DFT results

DD-RSH-CAM run on 4H-SiC (P63mc), Co on Si's site, on the 2b site with 4 C neighbours at a mean 1.89 Å finished: minimum Co–C interatomic distance in charge state -2 = 2.04 Å, Co displacement from the ideal lattice site, charge state -2 = 0.00 Å
hybrid DFT (HSE06) run on diamond (carbon), Co interstitial (Co_i) finished: minimum Co–C interatomic distance in charge state +1 = 1.72 Å, minimum Co–C interatomic distance in charge state 0 = 1.68 Å, minimum Co–C interatomic distance in charge state -1 = 1.72 Å